Simulation summary

| Crystal | Space group | Functional | Remark | Result |
|---|---|---|---|---|
| BiIn | P4/mmm, #123 | PBE | - | density of states within about 0.2 eV of the Fermi level 0.555 states/eV per atom; Drude plasma energy (mean over directions) 7.132 eV; resistivity times mean free path, ρλ (mean over directions) 10.62 10⁻¹⁶ Ω m² |
| SrTaNb2O6 | Amm2, #38 | LDA | doubtful | density of states within about 0.2 eV of the Fermi level 0.334 states/eV per atom |